Computed values

| Crystal | Symmetry | Case | Functional | Remark | E$_{vac}$ − E$_{CBM}$ [eV] |
|---|---|---|---|---|---|
| Th$_2$S$_2$SeH$_2$ | - | substitutional tellurium on the selenium site in a sheet, 1 of 4 replaced | HSE | - | 4.04 |
| Pb$_2$SnS$_3$(010) | Pmmn, #59 | film thickness 18.6 Å | r²SCAN | - | 2.94 |
| calcium hafnium oxide (CaHfO$_3$) | R$\bar{3}$, #148 | (0001) surface, film thickness 10.1 Å | r²SCAN | - | 0.42 |
| Zr3TiSe8 | R-3m | sheet, 1 layer | r²SCAN+D3(BJ) | - | 5.38 |
| InAl$_4$P$_3$Sb$_2$(11$\bar{2}$0) | R3m, #160 | film thickness 4.1 Å | sX-LDA | - | 3.79 |
| Ge$_2$O$_3$ | - | ultrathin sheet | HSEsol | - | 1.67 |
| MgY$_2$GeO$_6$(11$\bar{2}$0) | R$\bar{3}$, #148 | film thickness 10.8 Å | r²SCAN+rVV10 | - | 2.65 |
| K2RbSb3Sn(010) slab | Cm, No. 8 | d_slab = 8.6 Å | HSE | - | 3.28 |
| MgPb$_3$S$_3$Se(010) | Cm, #8 | film thickness 4.1 Å | TASK | - | 1.86 |
| indium(II) telluride (InTe) | - | neutral vacancy on the tellurium sublattice in a sheet, supercell size: 36 atoms | HISS | doubtful | 4.60 |
| Cs$_2$PbBrI$_3$(010) | Immm, #71 | film thickness 9.3 Å | r²SCAN | - | 3.07 |
| BeCdSe$_2$(100) | Pmn2$_1$, #31 | film thickness 9.7 Å | GGA-PBEsol | - | 3.81 |
| TiSiC$_2$(100) | P$\bar{4}$m2, #115 | film thickness 7.9 Å | MS-PBEl | - | 3.60 |
| BeZnSe$_2$(010) | Pmc2$_1$, #26 | film thickness 19.8 Å | r²SCAN | - | 2.94 |
| SiGeO$_4$(010) | Cmmm, #65 | film thickness 6.1 Å | r²SCAN+rVV10 | - | 5.28 |
| BaInP(100) | Pnma, #62 | film thickness 3.8 Å | r²SCAN+SOC | - | 2.61 |
| CdZn$_2$Se$_3$(010) | Cc, #9 | film thickness 12.3 Å | mBEEF | - | 4.07 |
| Sr$_2$ZnO$_3$(001) | C2/c, #15 | film thickness 11.8 Å | HSE12s | - | 1.86 |
| MgHg2S3 | Cmc21 | (100) surface, 6.1 Å film | N12 | - | 3.78 |
| zinc aluminum selenide (ZnAl$_2$Se$_4$) | I$\bar{4}$2m, #121 | (101) surface, film thickness 9.7 Å | BLYP | - | 3.49 |
| Fr$_2$Na$_3$Br$_5$(010) | C2/m, #12 | film thickness 9.3 Å | HSE12 | - | 1.76 |
| LaFeF$_6$(001) | Fm$\bar{3}$m, #225 | film thickness 12.8 Å | HSE | - | 4.80 |
| Bi3Sb3S2Te7 | P1 | sheet, 2 layers | r²SCAN+D3(BJ) | doubtful | 4.17 |
| K3Na3Bi2 | P3m1 | (11-20) surface, 14.1 Å film | HSEsol | - | 2.54 |